Computed values

Task: estimate the HSE12s+SOC result for TaTiW8 [No. 2].
Answer: computed band gap E_g 0.00 eV

Q: What does HSE06+SOC give for NaGdSe2 [No. 166]?
A: The computed band gap E_g is 2.20 eV.

Task: estimate the r2SCAN0 result for Ba4Hg2BiAsSb2 [No. 6].
Answer: computed band gap E_g 1.14 eV

Q: What does HSE give for BeZnGe2As4 [I-4] (-1% uniaxial strain along [110])?
A: The computed band gap E_g is 1.23 eV.

Q: What does HSEsol give for CaYIrRh3 [No. 160] (shear strain of +2.4% between the [0001] and [1-100] directions)?
A: The computed band gap E_g is 0.00 eV.

Task: estimate the HSE result for BaRhAsO6 [P312].
Answer: computed band gap E_g 1.58 eV

Q: What does optB86b-vdW give for ordered InP0.8Sb0.2 [No. 44] (-2.4% equibiaxial strain in (100))?
A: The computed band gap E_g is 0.16 eV.

Task: estimate the HISS result for Li4CuNCl2 [No. 71].
Answer: computed band gap E_g 2.89 eV

Task: estimate the GLLB-SC result for GaAl3P2As2 [Amm2].
Answer: computed band gap E_g 2.23 eV

Task: estimate the CAM-B3LYP result for ordered Al1.5In0.5S3 [No. 8] (+3% equibiaxial strain in (001)).
Answer: computed band gap E_g 6.41 eV

Task: estimate the HSE03 result for Mg2ScPd2 [No. 12].
Answer: computed band gap E_g 0.00 eV

Q: What does HSE12 give for Li5AgCu4 [No. 65] ([100] axis strained by -2.25%, remaining dimensions unchanged)?
A: The computed band gap E_g is 0.00 eV.

Task: estimate the HSE result for Cd2HfSnO6 [No. 146] (+3% equibiaxial strain in (0001)).
Answer: computed band gap E_g 3.28 eV

Task: estimate the MGGAC result for CuNCO [No. 11].
Answer: computed band gap E_g 3.05 eV

Task: estimate the HISS result for ZnHfO3 [No. 161] (uniaxial [1-100] strain of +0.75%).
Answer: computed band gap E_g 6.33 eV

Q: What does r²SCAN give for SrRh2Sb2 [No. 154]?
A: The computed band gap E_g is 0.00 eV.

Task: estimate the r2SCAN+SOC result for SnGe4Pb7 [No. 156].
Answer: computed band gap E_g 0.00 eV

Task: estimate the r²SCAN result for MgTiCu4In2 [No. 123].
Answer: computed band gap E_g 0.00 eV

Q: What does HSE give for LiSr2CuAs2 [No. 187]?
A: The computed band gap E_g is 1.25 eV.

Task: estimate the DFT-LDA result for Zr2TaC3 [No. 71].
Answer: computed band gap E_g 0.00 eV

Task: estimate the HSE result for Sc2InN3 [P-3m1] (-2.4% biaxial strain in the (0001) plane).
Answer: computed band gap E_g 1.91 eV

Task: estimate the HISS result for TaW3Mo4 [No. 47] (-0.75% equibiaxial strain in (100)).
Answer: computed band gap E_g 0.00 eV

Q: What does DFT-LDA give for ordered AlP0.5Sb0.5 [No. 26] (uniaxial [001] strain of +1.2%)?
A: The computed band gap E_g is 0.76 eV.

Q: What does optB86b-vdW give for TaNb3AsBi3 [No. 25]?
A: The computed band gap E_g is 0.00 eV.

Task: estimate the HSE result for Rb3TaTe2Po2 [No. 42].
Answer: computed band gap E_g 1.92 eV

Task: estimate the rev-vdW-DF2 result for CdAl2SeTe3 [No. 1].
Answer: computed band gap E_g 1.60 eV

Task: estimate the GGA-PBEsol result for Lu2Ir3Ga [R-3m].
Answer: computed band gap E_g 0.00 eV

Q: What does RS-DDH give for MgGa2GeN4 [No. 121] (uniaxial [001] strain of -0.5%)?
A: The computed band gap E_g is 3.72 eV.

Task: estimate the HSE result for YBiSbInO6 [R3] (at 2 GPa).
Answer: computed band gap E_g 4.20 eV

Task: estimate the HISS+SOC result for ZnIn2SnAs4 [No. 121] (in the unit cell of ZnIn2SnP4).
Answer: computed band gap E_g 1.27 eV

Q: What does optPBE-vdW give for PSF3 [Pmn21]?
A: The computed band gap E_g is 4.23 eV.

Task: estimate the HSE result for Ti6MoSn [Pm-3].
Answer: computed band gap E_g 0.00 eV